Computed values

SrLi2Na2P2 [R-3m, rhombohedral] by SevenNet-l3i5 (machine-learned potential) -> bulk modulus 34 GPa
Th3P4-type La3Se4, Se-site Br (Br_Se), 1 out of 16 by HSE06 hybrid DFT -> substitutional energy 1.02 eV
Ga3In5Te4Se4 [Cm, monoclinic], atomically thin sheet, N = 2 layers by rVV10 (remark: doubtful) -> electron affinity χ 4.64 eV
promethium sesquioxide (Pm2O3) [P-3m1, trigonal], neutral Pm self-interstitial (Pm_i), supercell of 30 atoms by DD-RSH-CAM (remark: doubtful; 4f moments left out) -> total magnetic moment per cell 0.500 μ_B, maximum site-projected spin moment 0.099 μ_B
SnTa2Se4 [Imm2, orthorhombic], (100)-oriented surface, d_slab = 8.5 Å by vdW-DF2 -> work function 4.47 eV
PdNiGe [P4/nmm] by DFT (PBEsol) -> calculated bandgap 0.00 eV
NaCuTiS3 [Pnma] by HISS -> calculated max. energy gap near E_F 1.382 eV, calculated HOMO-LUMO energy gap ΔE_HL 1.382 eV
NiCoAs [P-62m, hexagonal], (10-10)-oriented surface, d_slab = 5.2 Å by DFT (PBEsol) -> E_surf 1.65 J m⁻²